Task: estimate the PBEsol+U result for cubic lanthanum titanium cobalt oxide La2TiCoO6 (Fm-3m) (at 8 GPa).
Answer: magnetic moment 0.30 μB/atom

Task: estimate the hybrid DFT (HSE06) result for cubic manganese tin nitride Mn3SnN (Pm-3m).
Answer: magnetic moment 1.96 μB/atom
Experimentally, Mn3SnN (perovskite, Pm-3m) has a saturation moment per atom of 0.396 μB (ferromagnetic, per Mn atom).